First-principles data

formula; space group; theory; remark; mixing energy relative to BaRhIrSn₂ and BaRhCuSn₂ in the I-4m2 structure [meV per atom]
Ba₃Rh₃Cu₂IrSn₆; F222; r²SCAN; doubtful: the cell and its end members may not have kept one structure; -2.490
Ba₃Rh₃CuIr₂Sn₆; F222; r2SCAN+SOC; doubtful: it includes the strain energy of another functional's geometry; -2.447